- clean Cu(100) surface, reaction Hf(NMe2)4 → C8H23HfN4* + H* (by C-H scission; Hf(NMe2)4 = tetrakis(dimethylamido)hafnium) at a full inhibitor layer of butanethiol (bound by BuSH → C4H9S* + ½ H2; 5.9 per nm²), less one molecule per cell,, 1.01 nm² supercell, gas pressure 10 Pa: transition-state theory on r2SCAN+rVV10 (remark: not checked against measurements; a higher saddle may lie on the way; the reference layer relaxed to a lower form; with estimated vibrations) activation energy of the reaction from the adsorbed state, from the local Arrhenius slope at 250 °C 3.08 eV, lg(A/s⁻¹) for the forward reaction of the adsorbed reactant, T = 250 °C 9.9, log10[k(250 °C)/s⁻¹] for the adsorbed precursor state reacting -19.7, log10 of the reaction probability at 250 °C -33.4
- a-Si3N4 surface bearing 4.3 NH2 groups and 4.3 NH groups per nm², reaction N-H* + Mn(EtCp)2 → N-Mn(EtCp)* + EtCpH (Mn(EtCp)2 = bis(ethylcyclopentadienyl)manganese), 1.16 nm² supercell, gas pressure 10 Pa: transition-state theory on optB88-vdW//r2SCAN+rVV10 (remark: r2SCAN+rVV10 missed its lab check on sticking probabilities; crowded by its periodic images; includes a change of spin, on which the methods differ by about 1 eV; its edge-sharing tetrahedra may be unusually reactive; one patch of a glass that a learned potential made; the slab has a lower form) activation energy of the reaction from the adsorbed state, from the local Arrhenius slope at 250 °C 1.53 eV
- amorphous SiO2 surface with an OH density of 4.1 nm⁻², H2O adsorbed on a full inhibitor layer of trimethoxy(phenyl)silane (bound by SiPh(OMe)3 + H* → SiC8H11O2* + CH4O; 2.1 per nm²), 1.45 nm² supercell, gas pressure 10 Pa: transition-state theory on r2SCAN+rVV10 (remark: this method missed its lab check on layers' densities and losses; one patch of a glass that a learned potential made; the slab has a lower form) log₁₀ of the equilibrium fractional surface coverage of the undissociated molecule at 250 °C, reactions excluded -5.5
- amorphous Al2O3 surface with an OH density of 7.2 nm⁻², reaction [C5H7O2]* + MoO2Cl2 → Cl* + [C5H7O2]MoO2Cl* at a full inhibitor layer of acetylacetone (enol) (bound by Hacac + OH* → C5H7O2* + H2O; 3.6 per nm²), less one molecule per cell,, 1.11 nm² supercell, gas pressure 10 Pa: transition-state theory on rev-vdW-DF2//r2SCAN+rVV10 (remark: not checked against measurements; a surface atom is drawn up, over an unknown barrier; from a constrained structure, not a true saddle; one patch of a glass that a learned potential made; the slab has a lower form; the top may be a constrained point on the way into the layer; with estimated vibrations) log10[k(400 °C)/s⁻¹] for the adsorbed precursor state reacting 6.9
- bare amorphous HfO2 surface, reaction [C6H7N]* + HfCl4 → [C6H7N]·HfCl4* at a full inhibitor layer of aniline (bound by aniline → C6H6N* + H*; 1.7 per nm²), 1.19 nm² supercell, gas pressure 10 Pa: transition-state theory on optB88-vdW//r2SCAN+rVV10 (remark: not checked against measurements; an unconfirmed saddle; one patch of a glass that a learned potential made; the product can fall back, so it assumes a further step that takes 1 s; with estimated vibrations) log10 of the net rate per site in s⁻¹ at 150 °C, ignoring competing reactions -6.8, log10 of the net rate per site in s⁻¹ at 250 °C, ignoring competing reactions -5.5, log10 of the net rate per site in s⁻¹ at 350 °C, ignoring competing reactions -4.6
- clean TiN(100), reaction [C6H6N]* + Ru(acac)2(CO)2 → [C6H6N]Ru(acac)2(CO)* + CO (Ru(acac)2(CO)2 = bis(acetylacetonato)dicarbonylruthenium) at a full inhibitor layer of aniline (bound by aniline → C6H6N* + ½ H2; 4.5 per nm²), less one molecule per cell,, surface cell area 1.78 nm²: optB88-vdW//r2SCAN+rVV10 (remark: not checked against measurements) transition-state energy referenced to the reactants at infinite separation 1.67 eV, activation energy from the adsorbed state 2.72 eV, adsorbed-product state energy with respect to the isolated reactants 1.08 eV, ΔE_rxn (separated reactants → separated products) 1.20 eV
- clean Mo(110) surface, reaction MoF6 → MoF4* + F* + F* at a full inhibitor layer of butanethiol (bound by BuSH → C4H9S* + ½ H2; 5.9 per nm²), less one molecule per cell,, surface cell area 1.54 nm²: rev-vdW-DF2//r2SCAN+rVV10 (remark: not checked against measurements; the inhibitors move aside, over an unknown barrier) adsorbed-product state energy with respect to the isolated reactants -3.03 eV
- (0001) surface of wurtzite CoO bearing 5.7 bridging OH groups per square nanometre, representing cobalt native oxide, reaction O-H* + MoO2Cl2 → O-MoO2Cl* + HCl at a full inhibitor layer of aniline (bound by aniline + OH* → C6H6N* + H2O; 3.6 per nm²), less one molecule per cell,, 1.40 nm² supercell, gas pressure 10 Pa: transition-state theory on r2SCAN+rVV10 (remark: not checked against measurements; the reference layer relaxed to a lower form; with estimated vibrations) lg(A/s⁻¹) for the forward reaction of the adsorbed reactant, T = 400 °C 12.4, log10[k(400 °C)/s⁻¹] for the adsorbed precursor state reacting 2.5
- bare Ru(0001), full inhibitor layer of chlorotrimethylsilane (bound by SiMe3Cl → SiC3H8Cl* + ½ H2), 1.57 nm² cell, 2.5 molecules per nm²: r2SCAN+rVV10 (remark: a molecule has in effect broken) A_vdW/A_surface, with A_vdW the area covered by the molecules' van der Waals spheres 0.87, D_max of the openings in the layer 1.7 Å, mean vertical distance from the surface to the molecules' topmost atoms 5.0 Å
- amorphous Ta2O5 surface with an OH density of 4.7 nm⁻², reaction Mo(MeCp)(CO)2(NO) → Mo(MeCp)(CO)(NO)* + CO (Mo(MeCp)(CO)2(NO) = dicarbonyl(methylcyclopentadienyl)(nitrosyl)molybdenum), surface cell area 1.27 nm²: rev-vdW-DF2//r2SCAN+rVV10 (remark: r2SCAN+rVV10 missed its lab check on barriers; one patch of a glass that a learned potential made; other bonds change too; the slab has a lower form) activation energy from the adsorbed state 1.48 eV, transition-state energy referenced to the reactants at infinite separation 0.38 eV
- W(110) with a (2×1) overlayer of 0.5 ML O in threefold hollow sites, reaction [C4H9S]* + Hf(NMe2)4 → NMe2* + [C4H9S]Hf(NMe2)3 (Hf(NMe2)4 = tetrakis(dimethylamido)hafnium) at a full inhibitor layer of butanethiol (bound by BuSH → C4H9S* + ½ H2; 5.3 per nm²), less one molecule per cell,, 1.70 nm² supercell, gas pressure 10 Pa: transition-state theory on rev-vdW-DF2//r2SCAN+rVV10 (remark: not checked against measurements; from a constrained structure, not a true saddle; the reference layer relaxed to a lower form; with estimated vibrations) log10[k(250 °C)/s⁻¹] for the adsorbed precursor state reacting -24.9
- AlN(0001), with NH2 on three in four of the top Al atoms and NH3 on the rest, carrying the product of N-H* + MoO2(acac)2 → N-MoO(OH)(acac)2*, H2 adsorbed, surface cell area 1.00 nm²: transition-state theory on HSE06-D3(BJ)//r2SCAN+rVV10 (remark: not checked against measurements; the polar slab has an unscreened field; the precursor's own reaction is doubtful; the reference surface relaxed to a lower form) molecular desorption activation energy from the local Arrhenius slope at 250 °C 0.05 eV, log10 of the molecular desorption rate constant in s⁻¹ at 150 °C 12.7, log10 of the molecular desorption rate constant in s⁻¹ at 250 °C 12.8, log10 of the molecular desorption rate constant in s⁻¹ at 350 °C 12.9, log10 of the molecular desorption rate constant in s⁻¹ at 450 °C 12.9
- disordered RuO2 on Ru(0001) with an OH density of 3.8 nm⁻² (ruthenium native-oxide model), bis(ethylcyclopentadienyl)ruthenium adsorbed on a full inhibitor layer of bis(dimethylamino)dimethylsilane (bound by SiMe2(NMe2)2 + H* → SiC4H12N* + C2H7N; 1.9 per nm²), less one molecule per cell,, surface cell area 1.57 nm²: r2SCAN+rVV10 (remark: not checked against measurements; its electronic state is in doubt; one patch of a glass that a learned potential made) E_ads of the molecule (negative = bound) -0.87 eV
- clean Co(0001) surface, reaction HfCl4 → HfCl3* + Cl* at a full inhibitor layer of ethanol (bound by EtOH → C2H5O* + ½ H2; 5.4 per nm²), less one molecule per cell,, 1.47 nm² supercell, gas pressure 10 Pa: transition-state theory on rev-vdW-DF2//r2SCAN+rVV10 (remark: not checked against measurements; from a constrained structure, not a true saddle; the inhibitors move aside, over an unknown barrier; the reference layer relaxed to a lower form; the top may be a constrained point on the way into the layer; with estimated vibrations) log10[k(250 °C)/s⁻¹] for the adsorbed precursor state reacting 7.8
- amorphous InGaZnO4 with 6.9 OH per nm², reaction [C6H6N]* + Ru(tmm)(CO)3 → [C6H6N]Ru(tmm)(CO)2* + CO (Ru(tmm)(CO)3 = tricarbonyl(trimethylenemethane)ruthenium) at a full inhibitor layer of aniline (bound by aniline + OH* → C6H6N* + H2O; 4.3 per nm²), less one molecule per cell,, 1.16 nm² cell, gas at 10 Pa: transition-state theory on rev-vdW-DF2//r2SCAN+rVV10 (remark: not checked against measurements; a higher saddle may lie on the way; a spectator ligand has slipped on or left its metal; one patch of a glass that a learned potential made; the slab has a lower form; with estimated vibrations) log10[k(250 °C)/s⁻¹] for the adsorbed precursor state reacting -18.3
- Si(110), with one H on each top Si atom, reaction Si-H* + GeCl4 → Si-GeCl3* + HCl, 1.25 nm² cell, gas at 10 Pa: transition-state theory on r2SCAN+rVV10 (remark: this method missed its lab check on sticking probabilities; with estimated vibrations) lg(A/s⁻¹) for the forward reaction of the adsorbed reactant, T = 250 °C 12.1, log10[k(250 °C)/s⁻¹] for the adsorbed precursor state reacting -10.4
- amorphous MoO3 with 4.1 OH per nm² (a model of molybdenum's native oxide), carrying the product of Ru(cymene)(chd) → Ru(cymene)* + chd, H2 adsorbed, 1.46 nm² supercell, gas pressure 10 Pa: transition-state theory on r2SCAN+rVV10 (remark: not checked against measurements; includes a rearrangement of the surface; one patch of a glass that a learned potential made; the precursor's own reaction is doubtful) log₁₀ of the equilibrium fractional surface coverage of the undissociated molecule at 250 °C, reactions excluded -9.1
- amorphous WO3, OH coverage 4.1 nm⁻² (native WOx model), reaction C6H11O* + H2O → C6H12O + OH* at a full inhibitor layer of 3-hexyne (bound by hexyne + H* → C6H11*; 2.7 per nm²), surface cell area 1.46 nm²: r2SCAN+rVV10 (remark: one patch of a glass that a learned potential made) length of the O-W bond created by the reaction, measured in the product 1.86 Å